| formula | symmetry | case | theory | remark | result |
|---|---|---|---|---|---|
| Ca2Pd3Sn2 | R3m | - | HSE06 | - | density of states within about 0.4 eV of the Fermi level 0.426 states/eV per atom |
| CaZrFe4Si4 | P4/mmm | - | HSE06 | - | density of states within about 0.4 eV of the Fermi level 0.285 states/eV per atom; spin polarisation near the Fermi level -30.21 %; largest spin moment on one atom 1.295 μB |
| MgGa | P-6m2 | In(Ga), 1 of 18 replaced | LDA | doubtful | density of states within about 0.4 eV of the Fermi level 0.341 states/eV per atom |
| Pt4GaSn | P4/mmm | Zn(Ga), 1 of 4 replaced | HSE03 | - | density of states within about 0.4 eV of the Fermi level 0.295 states/eV per atom |
| Yb4Os7Ge6 | Im-3m | - | PBEsol | - | density of states within about 0.4 eV of the Fermi level 1.915 states/eV per atom |
| ordered CaZn2Ge0.5Si1.5 | P-4m2 | - | optB86b-vdW | - | density of states within about 0.4 eV of the Fermi level 0.198 states/eV per atom |
| Zr2Co12P7 | P-6 | - | optPBE-vdW | - | density of states within about 0.4 eV of the Fermi level 0.752 states/eV per atom; spin polarisation near the Fermi level -16.43 %; largest spin moment on one atom 0.763 μB |
| ordered Hf0.5Zr0.5S1.5Te0.5 | P-3m1 | Cl(S) (site 3 of 3), 1 of 18 replaced | r²SCAN+D3(BJ) | - | density of states within about 0.4 eV of the Fermi level 0.274 states/eV per atom |